Q: What does GGA-PBE give for SnAgPd2 (P-6m2, no. 187) (at the lattice parameters of Au2AgSn)?
A: The density of states within about 0.2 eV of the Fermi level is 0.358 states/eV per atom and the mean Fermi velocity is 6.764 10⁵ m/s.